DFT results

Compound	Space group	System	Theory	WF [eV]
La2CoPtGe4	#38	(1 1 0) facet, 4.6 Å thin film	DFT (r2SCAN)	3.63